crystal, space group, functional, remark, K/G, longitudinal sound velocity [km/s], transverse sound velocity [km/s], average speed of sound [km/s], Debye temperature θ_D [K], lower limit of lattice thermal conductivity [W/m·K]
Co2Ir, Immm, r²SCAN, "metallic, and in good metals electrons carry most of the heat", 2.14, 5.16, 2.77, 3.09, 398, 1.1
LaPdSb, "F4̄3m, cubic", r²SCAN+rVV10, -, 2.38, 4.17, 2.16, 2.42, 243, 0.54
Ba₂Ti₇O₁₆, "R3̄, rhombohedral", r²SCAN, -, 3.22, 7.45, 3.49, 3.93, 524, 1.6
La₈Rh₅Cu, "I4̄, tetragonal", r²SCAN, "metallic, and in good metals electrons carry most of the heat", 3.81, 3.18, 1.40, 1.58, 159, 0.38
Hg₂ZnS₃, "P3m1, trigonal", r²SCAN, -, 3.40, 3.65, 1.68, 1.89, 196, 0.47
C₂₈H₂₈N₄O₂S₂, "P1̄, triclinic", r²SCAN+rVV10, -, 2.91, 3.57, 1.73, 1.95, 273, 0.87
YGeSb, "Cmcm, orthorhombic", r²SCAN, "metallic, and in good metals electrons carry most of the heat", 1.55, 4.58, 2.69, 2.99, 307, 0.66
ScRuRhSb, "F4̄3m, cubic", r²SCAN, "metallic, and in good metals electrons carry most of the heat", 2.97, 5.26, 2.53, 2.85, 334, 0.89